Computed values

Compound, Symmetry, Theory, Energy relative to the R3m structure [meV/atom]
3C-SiC, F-43m, PW91, -0.79